Crystal & Symmetry & System & Method & Phonon-limited electrical resistivity at 300 K (r2SCAN, including any spin-orbit correction) [micro-ohm cm] & r2SCAN electron mean free path at 300 K, including any spin-orbit correction [nm] \\
\hline
aluminum diboride (AlB$_{2}$) & #191 & spin-orbit: if heavy & phonons alone in r2SCAN, at 300 K & 3.96 & 27.3 \\
RuZrY & #62 & spin-orbit: if heavy & phonons alone in r2SCAN, at 300 K & 93.71 & 2.1 \\